Simulation summary

an O vacancy with added N near the interface of amorphous Al2O3 on amorphous InGaZnO4, 2.5 Å into the amorphous InGaZnO4 from interface 2
functional: HISS
remark: one site in one model; a nearby site is lower; a lower state of another sort isn't counted; includes a wider rearrangement of the stack; not checked against measurements
E$_{b}$(N) at constant q = +1 (vs. free N atom, E$_{b}$ > 0 means bound): 5.39 eV

O vacancy with added N near the amorphous SiO$_{2}$/amorphous InGaZnO$_{4}$ interface, 1.3 Å from interface 1 on the amorphous InGaZnO$_{4}$ side
functional: HISS
remark: one site in one model; a lower structure may be missing; includes a wider rearrangement of the stack; not checked against measurements
E$_{b}$(N) at constant q = +2 (vs. free N atom, E$_{b}$ > 0 means bound): 1.24 eV